| Crystal | Symmetry | Case | Functional | Result |
|---|---|---|---|---|
| alpha-AgSbS2 | C2/c, #15 | palladium substitutional on silver | the study of a defect (r2SCAN+rVV10, against HSE06's band edges) | energy of formation of the defect with the Fermi energy at the gap centre, in the growth limit that favours it 1.06 eV |
| SrCu2SiS4 | I-42m, #121 | - | HSE06+D3 | magnetic moment per atom 0.00 μB per atom |